We ran r2SCAN on tetragonal Ca2YGaO (P4/mmm) and found that its Im ε_inter at ħω = 3 eV is 7.8 and its Im ε_inter at ħω = 5 eV is 6.3.
We ran r2SCAN on orthorhombic Ba4AgAuO6 (Cmcm) and found that its electron effective mass along [001] is 1.6 m_0, its electron effective mass along a is 1.8 m_0 and its electron effective mass along the b axis is 2.7 m_0.